Computed values

compound  space group  case  functional  remark  specific surface energy [J m-2]
Pt<sub>2</sub>Al<sub>3</sub>  P-3m1  (11-20)-oriented surface, 6.3 Å thick layer  vdW-DF-cx  doubtful: it includes the strain energy of another functional's geometry  1.80
CaCuSn  P4/nmm  (100)-oriented surface, 6.7 Å thick layer  r2SCAN+D3(BJ)-ATM  -  1.04